First-principles data

- Rb3KCu2Sb2 (Pm), -2.4% uniaxial strain along [100]: hybrid DFT (HSE06) theoretical smallest direct gap 1.812 eV
- rhombohedral HfTa2VC3 (R3m, #160): DFT-PBEsol formation energy -0.65 eV/atom
- AtIBr2 (Cmc21), at 4 GPa: r²SCAN+D3(BJ) hole mass (harmonic mean over directions) 1.364 m_e
- RhMn (Pm-3m): TM theoretical band gap 0.00 eV